Calculated properties

We ran r²SCAN with semicore states on a Ga atom (bonded to 5 O at 1.87 to 2.16 Å) in amorphous GaZnO_x (Ga/Zn = 5/1) (undefected host, quenched structure no. 4) (remark: such values missed their lab check; a learned potential made the glass) and found that its C_Q (e²qQ/h) of ⁷¹Ga is -18.2 MHz.
When a Ga atom (bonded to 5 O; 3.08 Å from the defect) at interstitial H (charge -1; as H on metal; nearest metals Ga at 1.6 Å, Ga at 1.7 Å, Ga at 2.7 Å, Ga at 3.1 Å and Ga at 3.1 Å) in amorphous InGaO_x (In/Ga = 1/5) is calculated with DFT (r2SCAN) (remark: such values missed their lab check; a learned potential made the glass; usually not the lowest form at this charge), the C_Q (e²qQ/h) of ⁷¹Ga is -5.6 MHz and the EFG tensor asymmetry is 0.40.
We ran DFT (r2SCAN) on a Ga atom (bonded to 4 O; 3.70 Å from the defect) at an O vacancy with one H 2.3 Å away (charge -1; as H on metal; the missing O was bonded to 2 Ga and 1 Zn; the metals nearest to the vacant site are Zn at 1.2 Å, Ga at 1.7 Å, Ga at 2.5 Å, Ga at 3.0 Å and Ga at 3.1 Å) in amorphous GaZnO_x (Ga/Zn = 2/1) (remark: such values missed their lab check; a learned potential made the glass; metals trap two of the electrons; the sign means little, as η is near 1) and found that its C_Q (e²qQ/h) of ⁷¹Ga is 17.9 MHz and its EFG tensor asymmetry is 0.90.
When a Ga atom (neighbours O at 1.84, 1.89, 1.94, 2.00 and 2.05 Å; nearest metal Ga at 3.04 Å; 2.52 Å from the defect) at interstitial H (charge +1; as a hydroxyl; nearest metals Ga at 2.4 Å, Ga at 2.5 Å, Ga at 3.0 Å, Ga at 3.1 Å and Ga at 3.2 Å) in a-Ga₂O₃ is calculated with HSE06 on r²SCAN geometries (remark: such values missed their lab check; a learned potential made the glass), the C_Q (e²qQ/h) of ⁷¹Ga is -12.4 MHz and the EFG tensor asymmetry is 0.78.
We ran DFT (r2SCAN) on a Ga atom (bonded to 4 O; to 6 O without the defect; 3.99 Å from the defect) at interstitial H (charge -1; as a hydroxyl; nearest metals Ga at 2.5 Å, In at 2.7 Å, In at 2.8 Å, In at 3.2 Å and Ga at 3.2 Å) in amorphous indium gallium zinc oxide with an atomic ratio of In:Ga:Zn = 1:4:1 (remark: such values missed their lab check; a learned potential made the glass; metals trap two of the electrons, and in HSE06 such forms are almost never as stable as charge +1) and found that its C_Q (e²qQ/h) of ⁷¹Ga is 25.2 MHz and its EFG tensor asymmetry is 0.85.
We ran LAK on r²SCAN geometries on a Ga atom (bonded to 5 O; 2.70 Å from the defect) at an O vacancy holding two H (charge 0; as two H on metals; the missing O was bonded to 3 Ga; nearest metals Ga at 1.9 Å, Ga at 2.3 Å, Ga at 2.4 Å, Ga at 2.9 Å and Ga at 3.0 Å) in amorphous InGaO_x (In/Ga = 1/2) (remark: such values missed their lab check; a learned potential made the glass; the sign means little, as η is near 1) and found that its C_Q (e²qQ/h) of ⁷¹Ga is -12.3 MHz.